Computed values

When orthorhombic tin germanide SnGe5 (space group Cmc21) is calculated with r²SCAN, the unit cell dimension a is 12.31 Å, the lattice constant b is 7.105 Å, the length of lattice vector c is 6.766 Å, the density is 5.410 g cm⁻³, the average distance from each atom to its closest neighbor is 2.488 Å and the d_min (non-H atoms only) is 2.456 Å. We ran PBEsol on W5Ta2Mo2 (space group Immm) and found that its formation energy from the elements is -0.11 eV per atom. We ran HSE06 on a neutral Ga-on-Se antisite (site 1 of 2) in Y6GaAs2Se3 (space group C2/m) (36-atom cell, from the pure elements) (remark: doubtful: it includes the strain energy of another functional's geometry) and found that its energy of formation is 3.28 eV. We ran PBEsol on monoclinic Sc4Ir2CoNi intermetallic (space group C2/m) and found that its cell volume per atom is 15.6 Å^3/atom. When a neutral Co vacancy (next to 6 Co and 6 Ir) in Ir3Co5 (space group I4/mmm) (32-atom cell) is calculated with PBEsol, the density of states within about 0.4 eV of the Fermi energy is 1.430 states/eV per atom, the spin polarization around the Fermi energy is -13.05 %, the total magnetic moment per cell is 26.35 μ_B and the largest on-site spin moment is 1.672 μ_B. We ran PBE0@PBE on the (110) beta-cristobalite-type GeO2 surface (space group I-42d) (t_film = 9.0 Å) and found that its calculated band gap is 4.99 eV. Experimentally, bulk GeO2 (rutile, P42/mnm) has a band gap of 4.68 eV. When tetragonal titanium tantalum antimonide TiTaSb (space group I4/mmm) is calculated with HSE06, the density of states within about 0.2 eV of the Fermi energy is 0.431 states/eV per atom. We ran HSE06 on the (111) surface of Sc2Ir6B (space group Fm-3m) (9.2 Å film) (remark: doubtful: it includes the strain energy of another functional's geometry) and found that its surface energy γ is 2.74 J m-2. We ran HSE06 on a N atom occupying a C lattice site (NC) in cubic hafnium ruthenium carbide Hf2Ru6C (space group Fm-3m) (sublattice concentration 1/4) and found that its substitution energy is 0.09 eV. When Cu on a lattice site (CuRu) in hcp Ru (6.25% Cu doping, +1.6% biaxial strain in the (0001) plane) is calculated with vdW-DF-cx, the density of states within about 0.4 eV of the Fermi energy is 0.942 states/eV per atom. We ran HISS on Pd substituting for Pt in Pt2Cu5Ge (space group Pbam) (1 in 8) and found that its density of states within about 0.4 eV of the Fermi energy is 0.221 states/eV per atom. We ran vdW-DF on the (001) tetragonal tantalum niobium carbide TaNbC2 surface (space group I41/amd) (t_film = 11.1 Å) (remark: doubtful: it includes the strain energy of another functional's geometry) and found that its surface energy γ is 1.47 J m-2. We ran HSE06 on high-pressure clinoenstatite (MgSiO3) (space group C2/c) and found that its calculated largest energy gap near the Fermi level is 6.659 eV and its calculated highest occupied to lowest unoccupied eigenvalue gap is 6.659 eV. In experiments on MgSiO3 (enstatite, Pbca), the band gap is 8.8 eV (300 K, normal-incidence specular reflectance). We ran HSE06 on Cs2Rb2HgBi2 (space group R-3m) and found that its cell volume per atom is 56.1 Å^3/atom. We ran r2SCAN+SOC on trigonal Ca2Pd4InSn intermetallic (space group P-3m1) and found that its density of states within about 0.2 eV of the Fermi energy is 0.451 states/eV per atom. When Nd substituting for La in rhombohedral LaGaO3 (space group R-3c) (12.5% Nd) is calculated with r²SCAN, the total magnetic moment per cell is 3 μ_B and the largest on-site spin moment is 2.920 μ_B.